Formula  Symmetry  Method  Remark  Alloy formation enthalpy from the R3c parent compounds YBiO<sub>3</sub> and YSbO<sub>3</sub> [meV atom⁻¹]
Y2BiSbO6  R3  HSE12s  doubtful: it includes the strain energy of another functional's geometry  6.152